Relaxed structures from a DFT study of B on C's site next to Be on Si's site in SiC (P63mc)

They can include metastable forms and reference structures, such as a clean host or a free molecule. Learned potentials proposed many of the starting structures, and made any amorphous part.

A periodic cell (BBeC199Si199, charge -1), relaxed in HSE06:
400
Lattice="15.3638 0 0 -7.6819 13.3055 0 0 0 20.1123" pbc="T T T"
Si 3.07 0.007 0.003
Si 6.146 0.004 0.001
Si 9.217 0.004 0.001
Si 12.293 0.007 0.003
Si -1.53 2.661 0.027
Si 1.53 2.661 0.027
Si 4.605 2.665 0.003
Si 7.682 2.665 0.001
Si 10.759 2.665 0.003
Si 0 5.315 0.002
Si 3.073 5.319 0
Si 6.145 5.325 0
Si 9.218 5.325 0
Si 12.291 5.319 0
Si -4.609 7.985 0
Si -1.536 7.981 0.001
Si 1.536 7.981 0.001
Si 4.609 7.985 0
Si 7.682 7.99 0.002
Si -3.073 10.647 0.002
Si 0 10.645 0.001
Si 3.073 10.647 0.002
Si -6.146 10.655 0.002
Si 6.145 10.655 0.002
B 7.682 13.108 1.814
C 3.122 0.005 1.889
C 6.159 0.001 1.886
C 9.205 0.001 1.886
C 12.242 0.005 1.889
C 1.539 2.646 1.882
C 13.824 2.646 1.882
C 4.614 2.66 1.888
C 7.682 2.663 1.886
C 10.75 2.66 1.888
C 0 5.315 1.885
C 3.074 5.322 1.885
C 6.146 5.325 1.886
C 9.217 5.325 1.886
C 12.289 5.322 1.885
C -4.605 7.979 1.886
C -1.535 7.979 1.886
C 1.534 7.979 1.886
C 4.605 7.979 1.886
C 7.682 7.99 1.889
C -6.134 10.633 1.889
C -3.066 10.644 1.889
C 0 10.642 1.887
C 3.066 10.644 1.889
C 6.133 10.632 1.889
Si 3.052 1.783 2.514
Si 6.145 1.776 2.513
Si 9.219 1.776 2.513
Si 12.312 1.783 2.514
Si -1.537 4.405 2.505
Si 1.536 4.405 2.505
Si 4.609 4.432 2.512
Si 7.682 4.437 2.513
Si 10.755 4.432 2.512
Si -3.069 7.089 2.514
Si 0 7.083 2.513
Si 3.069 7.089 2.514
Si 6.145 7.098 2.514
Si 9.218 7.098 2.514
Si -4.599 9.75 2.518
Si 4.599 9.75 2.518
Si -1.534 9.752 2.515
Si 1.534 9.752 2.515
Si 7.682 9.769 2.522
Si -3.051 12.423 2.516
Si 0 12.418 2.515
Si 3.05 12.423 2.516
Be 0 2.144 2.648
Si -6.056 12.416 2.567
Si 6.055 12.416 2.567
C 0 1.773 4.403
C 3.077 1.77 4.412
C 6.147 1.773 4.408
C 9.217 1.773 4.408
C 12.287 1.77 4.412
C -1.538 4.428 4.404
C 1.538 4.428 4.404
C 4.61 4.434 4.406
C 7.682 4.436 4.406
C 10.753 4.434 4.406
C -3.072 7.092 4.407
C 0 7.09 4.406
C 3.071 7.092 4.407
C 6.146 7.097 4.407
C 9.218 7.097 4.407
C -4.605 9.753 4.41
C -1.535 9.753 4.408
C 1.535 9.753 4.408
C 4.605 9.753 4.41
C 7.682 9.763 4.414
C -6.119 12.41 4.445
C -3.065 12.416 4.411
C 0 12.416 4.409
C 3.064 12.416 4.411
C 6.119 12.41 4.445
Si 0 0.021 4.997
Si 3.084 0.003 5.042
Si 6.148 0 5.029
Si 9.215 0 5.029
Si 12.28 0.003 5.042
Si -1.519 2.639 5.013
Si 1.519 2.639 5.013
Si 4.605 2.658 5.025
Si 7.682 2.661 5.026
Si 10.758 2.658 5.025
Si -3.068 5.314 5.023
Si 0 5.31 5.019
Si 3.067 5.314 5.023
Si 6.144 5.321 5.026
Si 9.219 5.321 5.026
Si -4.606 7.98 5.027
Si -1.535 7.978 5.025
Si 1.534 7.978 5.025
Si 4.606 7.98 5.027
Si 7.682 7.986 5.027
Si -6.139 10.644 5.039
Si -3.07 10.643 5.028
Si 0 10.642 5.027
Si 3.069 10.643 5.028
Si 6.139 10.644 5.039
C 3.08 0.001 6.926
C 6.147 0 6.917
C 9.216 0 6.917
C 12.284 0.001 6.926
C 1.54 2.66 6.915
C 4.611 2.661 6.915
C 7.682 2.662 6.915
C 10.752 2.661 6.915
C 13.823 2.66 6.915
C 0 5.319 6.911
C 3.073 5.32 6.913
C 6.146 5.322 6.914
C 9.218 5.322 6.914
C 12.291 5.32 6.913
C -4.609 7.981 6.915
C -1.536 7.981 6.914
C 1.536 7.981 6.914
C 4.608 7.981 6.915
C 7.682 7.982 6.916
C -3.072 10.643 6.916
C 0 10.643 6.915
C 3.071 10.643 6.916
C 6.144 10.639 6.924
C 9.22 10.639 6.924
C 7.682 13.301 6.907
Si 1.533 0.887 7.537
Si 4.611 0.889 7.546
Si 7.682 0.888 7.543
Si 10.752 0.889 7.546
Si 13.831 0.887 7.537
Si 0 3.541 7.536
Si 3.07 3.545 7.54
Si 6.145 3.548 7.541
Si 9.219 3.548 7.541
Si 12.293 3.545 7.54
Si -1.535 6.205 7.538
Si 1.535 6.205 7.538
Si 4.607 6.207 7.54
Si 7.682 6.209 7.541
Si 10.756 6.207 7.54
Si -3.072 8.868 7.541
Si 0 8.868 7.541
Si 3.072 8.868 7.541
Si 6.145 8.868 7.545
Si 9.219 8.868 7.545
Si -4.608 11.531 7.545
Si -1.536 11.531 7.542
Si 1.536 11.531 7.542
Si 4.608 11.531 7.545
Si 7.682 11.535 7.54
C 1.536 0.886 9.434
C 4.611 0.888 9.438
C 7.682 0.888 9.436
C 10.752 0.888 9.438
C 13.827 0.886 9.434
C 0 3.548 9.433
C 3.074 3.548 9.435
C 6.146 3.549 9.435
C 9.217 3.549 9.435
C 12.289 3.548 9.435
C -1.537 6.209 9.433
C 1.536 6.209 9.433
C 4.609 6.209 9.434
C 7.682 6.209 9.435
C 10.754 6.209 9.434
C -3.073 8.87 9.435
C 0 8.87 9.434
C 3.072 8.87 9.435
C 6.145 8.868 9.437
C 9.218 8.868 9.437
C -4.608 11.531 9.437
C -1.536 11.532 9.435
C 1.536 11.532 9.435
C 4.608 11.531 9.437
C 7.682 11.53 9.435
Si 0 0 10.053
Si 3.072 0.001 10.054
Si 6.146 0.001 10.056
Si 9.218 0.001 10.056
Si 12.291 0.001 10.054
Si -1.537 2.661 10.051
Si 1.536 2.661 10.051
Si 4.609 2.663 10.055
Si 7.682 2.662 10.055
Si 10.754 2.663 10.055
Si -3.073 5.321 10.053
Si 0 5.321 10.052
Si 3.073 5.321 10.053
Si 6.145 5.323 10.055
Si 9.218 5.323 10.055
Si -4.609 7.982 10.055
Si -1.536 7.982 10.054
Si 1.536 7.982 10.054
Si 4.609 7.982 10.055
Si 7.682 7.982 10.056
Si -6.146 10.644 10.054
Si -3.073 10.644 10.055
Si 0 10.644 10.055
Si 3.072 10.644 10.055
Si 6.146 10.644 10.054
C 0 0.001 11.939
C 3.073 0.001 11.94
C 6.146 0.001 11.942
C 9.217 0.001 11.942
C 12.29 0.001 11.94
C -1.537 2.663 11.939
C 1.537 2.663 11.939
C 4.61 2.663 11.942
C 7.682 2.662 11.942
C 10.754 2.663 11.942
C -3.073 5.324 11.94
C 0 5.324 11.938
C 3.073 5.324 11.94
C 6.145 5.324 11.942
C 9.218 5.323 11.942
C -4.609 7.984 11.942
C -1.536 7.984 11.941
C 1.536 7.984 11.941
C 4.609 7.984 11.942
C 7.682 7.984 11.943
C -6.145 10.645 11.941
C -3.072 10.644 11.941
C 0 10.645 11.942
C 3.072 10.644 11.941
C 6.145 10.645 11.941
Si 0 1.776 12.566
Si 3.073 1.776 12.568
Si 6.145 1.775 12.571
Si 9.218 1.775 12.571
Si 12.291 1.776 12.568
Si -1.536 4.437 12.567
Si 1.536 4.437 12.567
Si 4.609 4.437 12.57
Si 7.682 4.436 12.571
Si 10.755 4.437 12.57
Si -3.073 7.097 12.57
Si 0 7.097 12.57
Si 3.072 7.097 12.57
Si 6.145 7.097 12.571
Si 9.218 7.097 12.571
Si -4.609 9.758 12.569
Si -1.536 9.758 12.57
Si 1.536 9.758 12.57
Si 4.608 9.758 12.569
Si 7.682 9.758 12.57
Si -6.146 12.42 12.568
Si -3.072 12.419 12.569
Si 0 12.419 12.571
Si 3.072 12.419 12.569
Si 6.145 12.42 12.568
C 0 1.778 14.456
C 3.073 1.776 14.458
C 6.146 1.776 14.462
C 9.218 1.776 14.462
C 12.29 1.776 14.458
C -1.537 4.44 14.457
C 1.536 4.44 14.457
C 4.609 4.438 14.462
C 7.682 4.437 14.462
C 10.754 4.437 14.462
C -3.073 7.099 14.462
C 0 7.099 14.461
C 3.073 7.099 14.462
C 6.145 7.098 14.463
C 9.218 7.098 14.463
C -4.608 9.759 14.46
C -1.536 9.759 14.462
C 1.536 9.759 14.462
C 4.608 9.759 14.46
C 7.682 9.759 14.461
C -6.145 12.421 14.458
C -3.071 12.419 14.459
C 0 12.419 14.462
C 3.071 12.419 14.459
C 6.145 12.421 14.458
Si 0 0.004 15.079
Si 3.075 0.001 15.078
Si 6.146 0.001 15.084
Si 9.218 0.001 15.084
Si 12.288 0.001 15.078
Si -1.536 2.667 15.078
Si 1.536 2.667 15.078
Si 4.609 2.663 15.084
Si 7.682 2.663 15.085
Si 10.755 2.663 15.084
Si -3.073 5.324 15.084
Si 0 5.324 15.083
Si 3.072 5.324 15.084
Si 6.145 5.324 15.085
Si 9.218 5.324 15.085
Si -4.609 7.986 15.084
Si -1.536 7.985 15.085
Si 1.536 7.985 15.085
Si 4.609 7.986 15.084
Si 7.682 7.986 15.085
Si -6.144 10.647 15.08
Si -3.072 10.646 15.084
Si 0 10.646 15.085
Si 3.072 10.646 15.084
Si 6.144 10.647 15.08
C 0 0.006 16.961
C 3.078 0.001 16.958
C 6.146 0.002 16.969
C 9.217 0.002 16.969
C 12.285 0.001 16.958
C -1.538 2.671 16.955
C 1.537 2.671 16.955
C 4.609 2.664 16.967
C 7.682 2.664 16.969
C 10.754 2.664 16.967
C -3.073 5.326 16.967
C 0 5.325 16.967
C 3.073 5.326 16.967
C 6.146 5.325 16.969
C 9.218 5.325 16.969
C -4.609 7.986 16.97
C -1.537 7.985 16.97
C 1.536 7.985 16.97
C 4.609 7.986 16.97
C 7.682 7.987 16.97
C -6.143 10.647 16.963
C -3.073 10.647 16.969
C 0 10.646 16.97
C 3.072 10.647 16.969
C 6.142 10.647 16.963
Si 1.547 0.9 17.58
Si 4.61 0.89 17.599
Si 7.682 0.89 17.599
Si 10.754 0.89 17.599
Si 13.817 0.9 17.58
Si 0 3.548 17.601
Si 3.072 3.551 17.601
Si 6.145 3.55 17.6
Si 9.219 3.55 17.6
Si 12.292 3.551 17.601
Si -1.536 6.21 17.6
Si 1.536 6.21 17.6
Si 4.608 6.212 17.6
Si 7.682 6.213 17.6
Si 10.755 6.212 17.6
Si -3.073 8.873 17.6
Si 0 8.872 17.6
Si 3.072 8.873 17.6
Si 6.145 8.875 17.6
Si 9.219 8.875 17.6
Si -4.609 11.537 17.598
Si -1.536 11.534 17.6
Si 1.536 11.534 17.6
Si 4.609 11.537 17.598
Si 7.682 11.532 17.583
C 1.557 0.906 19.452
C 4.612 0.889 19.489
C 7.682 0.89 19.489
C 10.752 0.889 19.489
C 13.806 0.906 19.452
C 0 3.548 19.487
C 3.072 3.551 19.485
C 6.146 3.551 19.49
C 9.218 3.551 19.49
C 12.291 3.551 19.485
C -1.536 6.21 19.49
C 1.536 6.21 19.49
C 4.609 6.212 19.489
C 7.682 6.214 19.491
C 10.754 6.212 19.489
C -3.072 8.873 19.491
C 0 8.871 19.491
C 3.072 8.873 19.491
C 6.144 8.876 19.491
C 9.219 8.876 19.491
C -4.608 11.536 19.49
C -1.536 11.533 19.491
C 1.535 11.533 19.491
C 4.608 11.536 19.49
C 7.682 11.524 19.468
Si 0 0.039 20.019

A periodic cell (BBeC199Si199, charge -2, net moment 1 μB), relaxed in HSE06:
400
Lattice="15.3638 0 0 -7.6819 13.3055 0 0 0 20.1123" pbc="T T T"
Si 3.064 0.009 0.008
Si 6.144 0.004 0.002
Si 9.219 0.004 0.002
Si 12.299 0.009 0.008
Si -1.53 2.655 0.039
Si 1.53 2.655 0.039
Si 4.603 2.664 0.005
Si 7.682 2.664 0.002
Si 10.761 2.664 0.005
Si 0 5.311 0.006
Si 3.072 5.317 0.004
Si 6.145 5.324 0.001
Si 9.219 5.324 0.001
Si 12.291 5.317 0.004
Si -4.61 7.985 0.002
Si -1.537 7.98 0.002
Si 1.537 7.98 0.002
Si 4.61 7.985 0.002
Si 7.682 7.991 0.003
Si -3.076 10.648 0.004
Si 0 10.645 0.002
Si 3.076 10.648 0.004
Si -6.152 10.657 0.008
Si 6.151 10.657 0.008
C 3.115 0.002 1.889
C 6.157 0 1.886
C 9.207 0 1.886
C 12.249 0.002 1.889
C 1.552 2.667 1.883
C 4.615 2.66 1.888
C 7.682 2.662 1.887
C 10.749 2.66 1.888
C 13.811 2.667 1.883
C -3.074 5.328 1.887
C 0 5.318 1.886
C 3.074 5.328 1.887
C 6.146 5.325 1.886
C 9.217 5.325 1.886
C -4.604 7.979 1.887
C -1.535 7.981 1.887
C 1.534 7.981 1.887
C 4.604 7.979 1.887
C 7.682 7.989 1.889
C -6.129 10.63 1.891
C -3.067 10.643 1.889
C 0 10.643 1.887
C 3.067 10.643 1.889
C 6.129 10.63 1.891
B 7.682 13.278 1.88
Si 3.041 1.783 2.507
Si 6.143 1.776 2.512
Si 9.221 1.776 2.512
Si 12.323 1.783 2.507
Si -1.535 4.398 2.503
Si 1.534 4.398 2.502
Si 4.605 4.432 2.509
Si 7.682 4.436 2.512
Si 10.759 4.432 2.509
Si -3.071 7.089 2.513
Si 0 7.082 2.512
Si 3.071 7.089 2.513
Si 6.145 7.099 2.512
Si 9.218 7.099 2.512
Si -4.607 9.753 2.514
Si -1.536 9.754 2.513
Si 1.536 9.754 2.513
Si 4.607 9.753 2.514
Si 7.682 9.775 2.515
Si -6.109 12.431 2.539
Si -3.062 12.425 2.513
Si 0 12.42 2.514
Si 3.062 12.425 2.513
Si 6.109 12.431 2.539
Be 0 1.971 2.586
C 0 1.779 4.424
C 3.074 1.771 4.409
C 6.146 1.774 4.407
C 9.217 1.774 4.407
C 12.29 1.771 4.409
C -1.538 4.431 4.404
C 1.538 4.431 4.404
C 4.61 4.434 4.406
C 7.682 4.436 4.406
C 10.754 4.434 4.406
C -3.072 7.093 4.407
C 0 7.092 4.406
C 3.072 7.093 4.407
C 6.145 7.097 4.407
C 9.218 7.097 4.407
C -4.606 9.753 4.409
C -1.535 9.754 4.407
C 1.535 9.754 4.407
C 4.605 9.753 4.409
C 7.682 9.762 4.412
C -6.122 12.408 4.438
C -3.066 12.417 4.41
C 0 12.417 4.408
C 3.065 12.417 4.41
C 6.122 12.408 4.438
Si 0 0.026 4.985
Si 3.075 0.002 5.031
Si 6.145 0 5.026
Si 9.218 0 5.026
Si 12.289 0.002 5.031
Si -1.509 2.64 5.007
Si 1.509 2.64 5.007
Si 4.6 2.657 5.021
Si 7.682 2.66 5.023
Si 10.763 2.657 5.021
Si -3.065 5.313 5.02
Si 0 5.309 5.015
Si 3.065 5.313 5.02
Si 6.143 5.321 5.023
Si 9.22 5.321 5.023
Si -4.607 7.982 5.025
Si -1.535 7.978 5.023
Si 1.535 7.978 5.023
Si 4.606 7.982 5.025
Si 7.682 7.989 5.024
Si -6.141 10.65 5.032
Si -3.073 10.645 5.024
Si 0 10.643 5.025
Si 3.072 10.645 5.024
Si 6.14 10.65 5.032
C 3.078 0.001 6.923
C 6.147 0.001 6.916
C 9.217 0.001 6.916
C 12.285 0.001 6.923
C 1.543 2.663 6.917
C 4.611 2.662 6.914
C 7.682 2.662 6.914
C 10.752 2.662 6.914
C 13.821 2.663 6.917
C 0 5.32 6.911
C 3.073 5.321 6.913
C 6.146 5.322 6.913
C 9.218 5.322 6.913
C 12.29 5.321 6.913
C -4.609 7.981 6.915
C -1.536 7.982 6.914
C 1.536 7.982 6.914
C 4.609 7.981 6.915
C 7.682 7.982 6.915
C -3.072 10.643 6.915
C 0 10.643 6.914
C 3.072 10.643 6.915
C 6.144 10.638 6.922
C 9.219 10.638 6.922
C 7.682 13.299 6.909
Si 1.531 0.887 7.532
Si 4.608 0.889 7.542
Si 7.682 0.888 7.54
Si 10.755 0.889 7.542
Si 13.833 0.887 7.532
Si 0 3.54 7.533
Si 3.069 3.544 7.538
Si 6.144 3.547 7.538
Si 9.219 3.547 7.538
Si 12.294 3.544 7.538
Si -1.535 6.204 7.536
Si 1.535 6.204 7.536
Si 4.607 6.207 7.538
Si 7.682 6.209 7.539
Si 10.756 6.207 7.538
Si -3.073 8.869 7.539
Si 0 8.868 7.539
Si 3.072 8.869 7.539
Si 6.145 8.87 7.542
Si 9.218 8.87 7.542
Si -4.61 11.533 7.54
Si -1.537 11.532 7.54
Si 1.537 11.532 7.54
Si 4.61 11.533 7.54
Si 7.682 11.536 7.537
C 1.536 0.886 9.433
C 4.611 0.888 9.437
C 7.682 0.888 9.435
C 10.753 0.888 9.437
C 13.827 0.886 9.433
C 0 3.548 9.433
C 3.075 3.549 9.436
C 6.146 3.549 9.434
C 9.217 3.549 9.434
C 12.288 3.549 9.436
C -1.537 6.209 9.433
C 1.536 6.209 9.433
C 4.609 6.209 9.434
C 7.682 6.209 9.434
C 10.754 6.209 9.434
C -3.073 8.87 9.434
C 0 8.87 9.434
C 3.072 8.87 9.434
C 6.145 8.868 9.437
C 9.218 8.868 9.437
C -4.609 11.531 9.436
C -1.536 11.532 9.435
C 1.536 11.532 9.435
C 4.608 11.531 9.436
C 7.682 11.529 9.435
Si -1.537 2.661 10.05
Si 1.536 2.661 10.05
Si 0 0 10.05
Si 3.071 0.001 10.052
Si 6.145 0.001 10.054
Si 9.218 0.001 10.054
Si 12.292 0.001 10.052
Si 4.609 2.662 10.054
Si 7.682 2.662 10.054
Si 10.754 2.662 10.054
Si -3.073 5.321 10.053
Si 0 5.32 10.051
Si 3.073 5.321 10.053
Si 6.145 5.322 10.053
Si 9.218 5.322 10.053
Si -4.609 7.982 10.054
Si -1.537 7.982 10.053
Si 1.536 7.982 10.053
Si 4.609 7.982 10.054
Si 7.682 7.982 10.055
Si -6.147 10.644 10.053
Si -3.073 10.644 10.053
Si 0 10.644 10.054
Si 3.073 10.644 10.053
Si 6.146 10.644 10.053
C 0 0 11.939
C 3.073 0.001 11.94
C 6.146 0 11.941
C 9.217 0 11.941
C 12.29 0.001 11.94
C -1.537 2.662 11.938
C 1.537 2.662 11.938
C 4.61 2.662 11.941
C 7.682 2.662 11.941
C 10.754 2.662 11.941
C -3.073 5.324 11.94
C 0 5.324 11.939
C 3.073 5.324 11.94
C 6.145 5.323 11.941
C 9.218 5.323 11.941
C -4.609 7.983 11.941
C -1.536 7.984 11.941
C 1.536 7.984 11.941
C 4.609 7.983 11.941
C 7.682 7.983 11.942
C -6.145 10.644 11.941
C -3.072 10.644 11.94
C 0 10.645 11.941
C 3.072 10.644 11.94
C 6.145 10.644 11.941
Si 0 1.775 12.567
Si 3.072 1.775 12.569
Si 6.145 1.775 12.571
Si 9.218 1.775 12.571
Si 12.291 1.775 12.569
Si -1.536 4.436 12.568
Si 1.536 4.436 12.568
Si 4.609 4.436 12.57
Si 7.682 4.436 12.571
Si 10.755 4.436 12.57
Si -3.073 7.097 12.57
Si 0 7.096 12.57
Si 3.072 7.097 12.57
Si 6.145 7.097 12.571
Si 9.218 7.097 12.571
Si -4.609 9.758 12.569
Si -1.537 9.758 12.57
Si 1.536 9.758 12.57
Si 4.609 9.758 12.569
Si 7.682 9.758 12.57
Si -6.146 12.42 12.568
Si -3.073 12.419 12.569
Si 0 12.419 12.571
Si 3.072 12.419 12.569
Si 6.146 12.42 12.568
C 0 1.777 14.456
C 3.073 1.776 14.458
C 6.146 1.775 14.461
C 9.218 1.775 14.461
C 12.29 1.776 14.458
C -1.537 4.439 14.457
C 1.536 4.439 14.457
C 4.609 4.437 14.461
C 7.682 4.437 14.462
C 10.754 4.437 14.461
C -3.073 7.098 14.461
C 0 7.098 14.461
C 3.073 7.098 14.461
C 6.145 7.098 14.462
C 9.218 7.098 14.462
C -4.608 9.758 14.46
C -1.536 9.758 14.462
C 1.536 9.758 14.462
C 4.608 9.758 14.46
C 7.682 9.759 14.46
C -6.145 12.42 14.457
C -3.071 12.419 14.459
C 0 12.419 14.462
C 3.071 12.419 14.459
C 6.145 12.42 14.457
Si 0 0.003 15.083
Si 3.074 0.001 15.082
Si 6.145 0.001 15.085
Si 9.218 0.001 15.085
Si 12.29 0.001 15.082
Si -1.536 2.665 15.082
Si 1.535 2.665 15.082
Si 4.608 2.662 15.085
Si 7.682 2.662 15.086
Si 10.755 2.662 15.085
Si -3.072 5.324 15.085
Si 0 5.323 15.086
Si 3.072 5.324 15.085
Si 6.145 5.324 15.086
Si 9.219 5.324 15.086
Si -4.609 7.985 15.086
Si -1.536 7.984 15.086
Si 1.536 7.984 15.086
Si 4.609 7.985 15.086
Si 7.682 7.986 15.086
Si -6.144 10.647 15.083
Si -3.073 10.646 15.085
Si 0 10.645 15.086
Si 3.073 10.646 15.085
Si 6.144 10.647 15.083
C 0 0.005 16.961
C 3.077 0.001 16.959
C 6.146 0.001 16.968
C 9.218 0.001 16.968
C 12.287 0.001 16.959
C -1.537 2.668 16.957
C 1.537 2.668 16.957
C 4.609 2.663 16.967
C 7.682 2.663 16.969
C 10.754 2.663 16.967
C -3.073 5.325 16.967
C 0 5.323 16.968
C 3.073 5.325 16.967
C 6.146 5.324 16.969
C 9.218 5.324 16.969
C -4.609 7.986 16.969
C -1.537 7.985 16.97
C 1.536 7.985 16.97
C 4.609 7.986 16.969
C 7.682 7.986 16.969
C -6.143 10.646 16.962
C -3.073 10.646 16.969
C 0 10.646 16.97
C 3.072 10.646 16.969
C 6.143 10.646 16.962
Si 1.542 0.896 17.593
Si 4.607 0.889 17.602
Si 7.682 0.889 17.601
Si 10.756 0.889 17.602
Si 13.821 0.896 17.593
Si 0 3.546 17.608
Si 3.07 3.549 17.604
Si 6.144 3.549 17.602
Si 9.22 3.549 17.602
Si 12.293 3.549 17.604
Si -1.536 6.208 17.603
Si 1.535 6.208 17.603
Si 4.608 6.211 17.602
Si 7.682 6.212 17.602
Si 10.756 6.211 17.602
Si -3.073 8.872 17.602
Si 0 8.871 17.602
Si 3.073 8.872 17.602
Si 6.145 8.876 17.603
Si 9.218 8.876 17.603
Si -4.611 11.536 17.602
Si -1.537 11.533 17.602
Si 1.537 11.533 17.602
Si 4.611 11.536 17.602
Si 7.682 11.533 17.595
C 1.553 0.902 19.457
C 4.612 0.889 19.489
C 7.682 0.889 19.489
C 10.752 0.889 19.489
C 13.811 0.902 19.457
C 0 3.546 19.489
C 3.073 3.551 19.484
C 6.146 3.55 19.49
C 9.218 3.55 19.49
C 12.29 3.551 19.484
C -1.536 6.21 19.49
C 1.536 6.21 19.49
C 4.609 6.212 19.49
C 7.682 6.213 19.491
C 10.754 6.212 19.49
C -3.072 8.872 19.491
C 0 8.871 19.491
C 3.072 8.872 19.491
C 6.144 8.875 19.491
C 9.219 8.875 19.491
C -4.609 11.535 19.49
C -1.536 11.533 19.491
C 1.536 11.533 19.491
C 4.609 11.535 19.49
C 7.682 11.527 19.467
Si 0 0.029 20.088
